Simulation summary

We ran PBEsol + SOC on L12 TaIr3 [Pm-3m] and found that its plasma frequency ωp is 5.1 eV, its rms Fermi velocity is 0.65 ×10⁶ m/s, its electronic density of states N(EF) for both spin directions is 0.34 per eV per atom, its electron–phonon coupling constant λ is 0.21, its λtr is 0.22 and its median phonon energy weighted by α_tr²F(ω)/ω is 20 meV.
When Mg1 O1 Sc3 [Pm-3m] is calculated with r²SCAN, the plasma frequency ωp is 2.8 eV, the rms Fermi velocity is 0.33 ×10⁶ m/s, the electronic density of states N(EF) for both spin directions is 0.51 per eV per atom, the electron–phonon coupling constant λ is 0.21, the λtr is 0.21 and the median phonon energy weighted by α_tr²F(ω)/ω is 26 meV.
We ran r²SCAN on P1 Ti2 [P-62m] and found that its Drude plasma frequency in the a direction is 2.4 eV and its Drude plasma energy ħω_p in the c direction is 1.9 eV.
When CaBe2Ge2-type LaIr2Si2 is calculated with r²SCAN, the plasma frequency ωp is 4.0 eV, the rms Fermi velocity is 0.45 ×10⁶ m/s, the electronic density of states N(EF) for both spin directions is 0.53 per eV per atom, the electron–phonon coupling constant λ is 0.62, the λtr is 0.66 and the median phonon energy weighted by α_tr²F(ω)/ω is 12 meV.
When BaAl4 [I4/mmm] is calculated with r²SCAN, the plasma frequency ωp is 3.9 eV, the rms Fermi velocity is 0.77 ×10⁶ m/s, the Allen–Dynes logarithmically averaged phonon energy is 16 meV, the ħω̄_2 is 22 meV, the EPC constant λ × second moment of the phonon energy ⟨ω²⟩ is 160 meV² and the phonon energy at 50% of the integrated e-ph coupling strength λ is 15 meV.
When As1 Sn2 Ti6 [P-62m] is calculated with r²SCAN, the plasma frequency ωp is 2.1 eV, the rms Fermi velocity is 0.27 ×10⁶ m/s, the electronic density of states N(EF) for both spin directions is 0.41 per eV per atom, the electron–phonon coupling constant λ is 0.20, the λtr is 0.20 and the median phonon energy weighted by α_tr²F(ω)/ω is 24 meV.
When Heusler Cu2HfAl [Fm-3m] is calculated with r²SCAN, the plasma frequency ωp is 5.8 eV, the rms Fermi velocity is 0.82 ×10⁶ m/s, the Allen–Dynes logarithmically averaged phonon energy is 12 meV, the ħω̄_2 is 17 meV, the EPC constant λ × second moment of the phonon energy ⟨ω²⟩ is 93 meV² and the phonon energy at 50% of the integrated e-ph coupling strength λ is 10 meV.
We ran r²SCAN on Hf1 Te4 [P4/mcc] and found that its plasma frequency ωp is 1.7 eV, its rms Fermi velocity is 0.55 ×10⁶ m/s, its Allen–Dynes logarithmically averaged phonon energy is 9.1 meV, its ħω̄_2 is 11 meV, its EPC constant λ × second moment of the phonon energy ⟨ω²⟩ is 23 meV² and its phonon energy at 50% of the integrated e-ph coupling strength λ is 8.8 meV.
We ran PBEsol + SOC on ordered Ta0.5Nb0.5Mn [P4/mmm] and found that its Drude plasma frequency in the a direction is 4.5 eV and its Drude plasma energy ħω_p in the c direction is 4.5 eV.
We ran r²SCAN on NiCu7 [Fm-3m] and found that its plasma frequency ωp is 6.3 eV, its rms Fermi velocity is 0.76 ×10⁶ m/s, its Allen–Dynes logarithmically averaged phonon energy is 19 meV, its ħω̄_2 is 22 meV, its EPC constant λ × second moment of the phonon energy ⟨ω²⟩ is 44 meV² and its phonon energy at 50% of the integrated e-ph coupling strength λ is 21 meV.
When Au1 In1 Zr6 [Pm-3] is calculated with r²SCAN, the plasma frequency ωp is 3.2 eV, the rms Fermi velocity is 0.31 ×10⁶ m/s, the electronic density of states N(EF) for both spin directions is 0.87 per eV per atom, the electron–phonon coupling constant λ is 0.44, the λtr is 0.43 and the median phonon energy weighted by α_tr²F(ω)/ω is 15 meV.
When Fe3Pt2 [P4/mmm] is calculated with PBEsol, the spin-resolved plasma frequency (majority channel) is 5.0 eV, the N(EF) for majority spin is 0.21 per eV per atom, the electron-phonon coupling strength in the majority-spin channel is 0.15, the majority-spin transport electron-phonon coupling constant is 0.13, the minority-spin plasma energy is 3.0 eV and the N(EF) for minority spin is 0.44 per eV per atom.
When Hf2 N2 Rh1 [I4/mmm] is calculated with PBEsol + SOC, the plasma frequency ωp is 5.3 eV, the rms Fermi velocity is 0.69 ×10⁶ m/s, the electronic density of states N(EF) for both spin directions is 0.28 per eV per atom, the electron–phonon coupling constant λ is 0.34, the λtr is 0.44 and the median phonon energy weighted by α_tr²F(ω)/ω is 18 meV.
We ran PBEsol + SOC on B2 Ta1 Ti1 [Amm2] and found that its plasma frequency ωp is 4.8 eV, its rms Fermi velocity is 0.49 ×10⁶ m/s, its electronic density of states N(EF) for both spin directions is 0.40 per eV per atom, its electron–phonon coupling constant λ is 0.28, its λtr is 0.30 and its median phonon energy weighted by α_tr²F(ω)/ω is 36 meV.
When AgSe2 [Pnnm] is calculated with r²SCAN, the plasma frequency ωp is 4.6 eV, the rms Fermi velocity is 0.65 ×10⁶ m/s, the Allen–Dynes logarithmically averaged phonon energy is 8.8 meV, the ħω̄_2 is 12 meV, the EPC constant λ × second moment of the phonon energy ⟨ω²⟩ is 73 meV² and the phonon energy at 50% of the integrated e-ph coupling strength λ is 8.4 meV.
When Al2 Au1 Ba1 [Cmcm] is calculated with PBEsol + SOC, the plasma frequency ωp is 3.8 eV, the rms Fermi velocity is 0.56 ×10⁶ m/s, the electronic density of states N(EF) for both spin directions is 0.44 per eV per atom, the electron–phonon coupling constant λ is 0.38, the λtr is 0.37 and the median phonon energy weighted by α_tr²F(ω)/ω is 12 meV.